Calculated properties

diamond cubic Si (Fd-3m), Zn on Si's site next to interstitial C, charge -1, spin 1/2, about C2v symmetry, nucleus: Si with 4 Si at 2.34 to 2.36 Å, 5.2 Å from the atom with the most spin, mean of 4 alike / r2SCAN on HSE06 geometries (remark: a lower, rearranged state exists) / Voronoi atomic spin population ρ: 0.014 electrons
α-quartz SiO2 (P3221), P on O's site, charge +1, spin 1, about C1 symmetry, nucleus: Si with 3 O at 1.58 to 1.60 Å and 1 P at 2.21 Å, 2.21 Å from the atom with the most spin / r2SCAN on HSE06 geometries (remark: the ground state is unsure) / Voronoi atomic spin population ρ: 0.041 electrons
4H-SiC, B on the Si site complexed with an O interstitial, 4H polytype, charge 0, spin 1/2, on the hexagonal site of Si, about C1 symmetry, nucleus: Si with 4 C at 1.86 to 1.91 Å, 1.86 Å from the atom with the most spin / HSE06 / Voronoi atomic spin population ρ: -0.002 electrons / local s-channel spin population (PAW-sphere projection): -0.003 electrons / l = 1 component of the spin population in the atom's PAW sphere: -0.008 electrons / d-orbital spin population in the atom's PAW sphere: 0.005 electrons
o-HfO2 (Pca21, no. 29), Al on the Hf site, charge 0, spin 1/2, about C1 symmetry, nucleus: Hf with 7 O at 2.01 to 2.44 Å, 2.44 Å from the atom with the most spin / HSE06 (remark: a lower, rearranged state exists; the electron may be partly the host's own) / Voronoi atomic spin population ρ: -0.007 electrons / d-orbital spin population in the atom's PAW sphere: -0.007 electrons
beta-Si3N4, C on the N site complexed with P on the Si site, charge -1, spin 1/2, on the N site with 3 Si at a mean 1.74 Å, about Cs symmetry, nucleus: Si with 4 N at 1.68 to 1.74 Å, 3.0 Å from the atom with the most spin, mean of 2 alike / DD-PBE0 on HSE06 geometries (remark: this charge is never the stable one) / Voronoi atomic spin population ρ: 0.044 electrons
monoclinic Ga2O3, F on the O site complexed with the Ga vacancy, charge 0, spin 1, on the Ga site with 4 O at a mean 1.84 Å and the O site with 3 Ga at a mean 1.91 Å, about C1 symmetry, nucleus: O with 3 Ga at 1.87 to 2.01 Å, 3.18 Å from the atom with the most spin / r2SCAN on HSE06 geometries / Voronoi atomic spin population ρ: 0.481 electrons